DFT results

Formula	Space group	System	Theory	Remark	Result
rhombohedral perovskite LaAlO<sub>3</sub>	-	defect pair of an oxygen monovacancy and a nitrogen substitutional on oxygen (V<sub>O</sub>–N<sub>O</sub>), charge +1, atom: N with 2 Al at 1.86 to 1.95 Å and 4 La at 2.56 to 2.75 Å, part of the defect	r2SCAN	-	Bader charge of N (ground state) -2.04 e
TiN(100) (bare)	-	band of the antisymmetric Ti-N stretch of N bonded to Hf and five Ti (one mode per cell) at the reacting site after the step HfCl4 → HfCl3* + Cl*, cell area 1.2 nm²	rev-vdW-DF2	such values missed their lab check in r2SCAN+rVV10; the product may have lower forms	harmonic wavenumber 483 cm-1
F-terminated amorphous Al<sub>2</sub>O<sub>3</sub> (7.2 F nm⁻²)	-	surface Al atom (bonded to F and 3 O, and to O of the adsorbate; 1.5 Å below the adsorbate-free surface's top heavy atom) beside intact adsorbed AlMe2(OiPr), surface concentration Γ = 0.90 nm⁻²	HSE06 ΔSCF on r2SCAN+rVV10 geometries	its lab check passed, but had no case like this; one small patch, and a learned potential made the glass; the surface is metastable, as it has a lower form; its calibration, in a metal, may not carry over; a bond of the surface opens	core-level Al 2p3/2 binding energy (from the vacuum level of the adsorbate-free surface, calibrated to one measured line) 81.59 eV
monoclinic HfO2	P21/c	Ni on Hf's site, charge -2, 2 unpaired electrons, no free-carrier scattering, 1e20 defects/cm³	r2SCAN + T-matrix and Boltzmann transport	this method missed its lab check on dopants that give free carriers; the defect's scattering is probably a little low; leaves out scattering by the defect's spin or reorientation; the host's anharmonic force constants fit less well than usual	mean phonon-defect scattering rate from the force-constant change alone (1.5 THz) 7.4 ns⁻¹; mean phonon-defect scattering rate from the force-constant change alone (2 THz) 71 ns⁻¹; mean phonon-defect scattering rate from the force-constant change alone (3 THz) 72 ns⁻¹; mean phonon-defect scattering rate from the force-constant change alone (4 THz) 62 ns⁻¹; mean phonon-defect scattering rate from the force-constant change alone (6 THz) 79 ns⁻¹; mean phonon-defect scattering rate from the force-constant change alone (8 THz) 79 ns⁻¹
SiO<sub>2</sub>(101) (α-cristobalite, 4.9 single silanols/nm²)	-	reaction O-BH2* + H2O → O-BH(OH)* + H2 (co-reactant's ligand exchange; following O-H* + BH3 → O-BH2* + H2; the grafted B is bonded to one O of the surface), 1.63 nm² supercell	r2SCAN+rVV10	not checked against measurements	adsorption energy before reaction (negative if bound) -0.94 eV; reaction energy (from the separated reactants to the separated products) -1.40 eV; reaction energy (from the separated reactants to the separated products, at the best site found) -1.58 eV; reaction energy (from the separated reactants to the adsorbed products, before desorption) -1.45 eV; desorption energy of the gaseous product 0.06 eV
ZrSiO4	I41/amd	P on Si's site next to a vacancy of Zr, charge -1, C1 symmetry, local vibrational mode: the 3rd highest of 3 found about its light atoms, in a phonon gap	r2SCAN	its lab check passed, but had no case like this	harmonic wavenumber 718 cm-1; harmonic wavenumber (¹⁸O in place of ¹⁶O at the defect's O) 710 cm-1
amorphous Ga-Zn oxide (Ga:Zn = 2:1)	-	O atom (bonded to 3 Ga; to 4 Ga without the defect; 3.73 Å from the defect) at interstitial H (charge +1; as a hydroxyl; nearest metals Ga at 2.3 Å, Zn at 2.6 Å, Zn at 2.6 Å, Ga at 3.0 Å and Zn at 3.3 Å)	HSE06 on r2SCAN geometries	such values missed their lab check; a learned potential made the glass	quadrupole coupling C_Q of ¹⁷O 5.22 MHz
amorphous In-Ga-Zn-O (In:Ga:Zn = 2:1:2)	-	O atom (bonded to 2 In and 1 Ga at 1.86 to 2.17 Å), defect-free, melt-quenched sample 5	LAK on r2SCAN geometries	such values missed their lab check; a learned potential made the glass	quadrupole coupling C_Q of ¹⁷O 5.04 MHz
Al(CH3CH(CH2)CH3)Cp adsorbed on Al/Ru-terminated RuAl(110)	-	-	rev-vdW-DF2	this method missed its lab check; an adsorbate's ring lies on the surface, and has nearly left its metal; some starts fell apart, so it may be short-lived	formation energy (against Al(s), CH4(g) and H2(g)) 5.47 eV
In monomer on Zr(0001)	-	-	transition-state theory on PBEsol	the same calculation in r2SCAN+rVV10 missed its lab check on barriers	rate per path of hopping in the easiest direction (25 °C) 7e+10 s⁻¹
single S atom inserted into amorphous Ta<sub>2</sub>N	-	single supercell, most stable site, Ta neighbour distances 2.51, 2.52, 2.52, 2.56, 2.61 Å, ZPE-uncorrected	RPBE on rescaled r2SCAN geometries	not checked against measurements; a most stable site has a host atom moved to another place, and a lower one may have been missed; a learned potential made the glass	solution energy at the most stable site (per atom, from triplet S2 gas) -2.83 eV
beta-Ga<sub>2</sub>O<sub>3</sub>	-	defect pair of an indium substitutional on gallium and a beryllium substitutional on gallium (In<sub>Ga</sub>–Be<sub>Ga</sub>), charge 0, spin 1/2, on the Ga site with 4 O at a mean 1.84 Å and the Ga site with 6 O at a mean 2.00 Å, about C1 symmetry, nucleus: O with 3 Ga at 1.85 to 1.94 Å, 2.77 Å from the atom with the most spin	r2SCAN on HSE06 geometries	in a test radical the isotropic part was over 25% off the all-electron value	isotropic ¹⁷O hyperfine coupling a -3.08 MHz; axial ¹⁷O hyperfine coupling b (A∥ = a + 2b) -4.33 MHz
the reaction H2* → 2 H* on Mo(110) precovered with 12.5 CO per nm²	-	1.12 nm² cell	optB88-vdW//rev-vdW-DF2	not checked against measurements	reaction energy (each species adsorbed separately) -0.59 eV
amorphous In-Ga-O with In:Ga = 1:5	-	Ga atom (bonded to 5 O; to 4 O without the defect; 3.93 Å from the defect) at an O vacancy (charge +2; the missing O was bonded to 3 Ga; nearest metals Ga at 1.8 Å, Ga at 1.9 Å, Ga at 3.3 Å, Ga at 3.5 Å and Ga at 3.6 Å)	r2SCAN	such values missed their lab check; a learned potential made the glass; includes a lasting rearrangement of the glass	quadrupole coupling C_Q of ⁷¹Ga 21.6 MHz; field-gradient asymmetry η 0.52
bixbyite In<sub>2</sub>O<sub>3</sub>	-	defect pair of a magnesium substitutional on indium and an aluminum substitutional on indium (Mg<sub>In</sub>–Al<sub>In</sub>), charge 0, spin 1/2, on the In site with 6 O at a mean 2.18 Å and the In site with 6 O at a mean 2.19 Å, about C1 symmetry, nucleus: In with 6 O at 2.10 to 2.26 Å, 3.93 Å from the atom with the most spin	PBEsol on HSE06 geometries	a lower, rearranged state exists	quadrupole coupling eQVzz/h of ¹¹⁵In 131 MHz; net spin on the atom (in its Voronoi cell) -0.001 electrons
H-terminated Ge(111) (one H per surface Ge atom)	-	etch step (*Ge)SiH(OH)2 + HF(g) → *GeH + SiHF(OH)2(g) (HF breaking the last Si-Ge back bond), 1.25 nm² surface cell	HSE06-D3(BJ)//r2SCAN+rVV10	not checked against measurements	adsorption energy before reaction (negative if bound) -0.44 eV; reaction energy (from the separated reactants to the separated products) -0.99 eV; reaction energy (from the separated reactants to the adsorbed products, before desorption) -1.22 eV; desorption energy of the gaseous product 0.23 eV
monoclinic ZrO<sub>2</sub>	-	defect pair of a lanthanum substitutional on zirconium and a chlorine substitutional on oxygen (La<sub>Zr</sub>–Cl<sub>O</sub>), charge -1, spin 1/2, on the O site with 3 Zr at a mean 2.09 Å, about C1 symmetry, nucleus: O with 4 Zr at 2.11 to 2.38 Å, 2.13 Å from the atom with the most spin	r2SCAN on HSE06 geometries	in a test radical the isotropic part was over 25% off the all-electron value	isotropic ¹⁷O hyperfine coupling a -1.84 MHz; axial ¹⁷O hyperfine coupling b (A∥ = a + 2b) -5.62 MHz
amorphous Ga-Zn-O with Ga:Zn = 1:1	-	O atom (neighbours Ga at 1.85 Å (which has 4 O), Ga at 1.89 Å (3 O), Ga at 1.97 Å (5 O); 2.77 Å from the defect) at an O vacancy holding one H (charge 0; as H on metal; the missing O was bonded to 3 Ga; nearest metals Ga at 1.6 Å, Ga at 2.0 Å, Ga at 2.1 Å, Zn at 3.2 Å and Zn at 3.3 Å)	HSE06 on r2SCAN geometries	not checked against measurements; a learned potential made the glass; it may ionize in a larger cell; this form is never the stable one in HSE06	isotropic ¹⁷O hyperfine coupling -75.0 MHz; principal ¹⁷O hyperfine value (smallest in size) -61.0 MHz; principal ¹⁷O hyperfine value (middle in size) -61.0 MHz; principal ¹⁷O hyperfine value (largest in size) -103 MHz
amorphous HfO<sub>2</sub> with one added Au atom	-	E<sub>F</sub> − E<sub>VBM</sub> = E<sub>g</sub>/2	r2SCAN	not checked against measurements; a learned potential made the glass	most stable charge state 1 e
Ni-site W at the coincidence interface of NiAl(110) on O-terminated α-quartz SiO<sub>2</sub>(0001)	-	one solute per 1.74 nm² of interface, lattice-matched at 15:8 surface cells with a 30° twist, mismatch strain of 2.9% and 0.8% taken up by SiO<sub>2</sub>	r2SCAN	not checked against measurements; an idealized interface, with no sites tried inside the SiO2; the partner has distorted	segregation energy from a substitutional site in bulk NiAl (negative if bound) (most stable site) -1.34 eV
amorphous Ga-Zn-O with Ga:Zn = 5:1	-	O atom (bonded to 3 Ga; 2.45 Å from the defect) at an O vacancy (charge +2; the missing O was bonded to 3 Ga; nearest metals Ga at 1.8 Å, Ga at 1.9 Å, Ga at 2.6 Å, Ga at 3.2 Å and Ga at 3.3 Å)	r2SCAN	such values missed their lab check; a learned potential made the glass; includes a lasting rearrangement of the glass	quadrupole coupling C_Q of ¹⁷O 6.63 MHz; field-gradient asymmetry η 0.44
O adsorbed on Ru(10-10)	-	7 O* per cell, areal density 10.1 nm⁻², weakest-binding O at its minimum-energy site, other O* staying adsorbed	rev-vdW-DF2	-	largest displacement of a host atom (in the cell, from all its O atoms together) 0.20 Å; strain energy of the host lattice (in the cell, from all its O atoms together) 0.95 eV
vapor-phase protolysis MoO<sub>2</sub>F<sub>2</sub> + HN(CH<sub>3</sub>)<sub>2</sub> -> MoO<sub>2</sub>(N(CH<sub>3</sub>)<sub>2</sub>)F + HF	-	-	r2SCAN-D4//ωB97X-D3(BJ)	the same calculation in ωB97M-V missed its lab check on transition metals' reaction enthalpies	reaction enthalpy at 298 K 18.9 kJ/mol
beta-Si<sub>3</sub>N<sub>4</sub>	-	defect pair of hydrogen at an interstitial site and a silicon monovacancy (H<sub>i</sub>–V<sub>Si</sub>), spin-polarized, total moment 0 μB at charge state +1 and 1 μB at charge state 0, not the lowest-energy structure but a metastable one at charge state 0	HISS	the same atoms are lower as another defect; such barriers missed their lab check, and real ones can be far lower	classical capture barrier from the configuration-coordinate curves (hole capture at charge 0) 0.04 eV; Marcus capture barrier (hole capture at charge 0) 0.05 eV